formula; symmetry; system; functional; volume [Å³ per atom]
WSSe; Cm; -1.6% biaxial strain parallel to (100); GFN1-xTB (tight binding); 17.4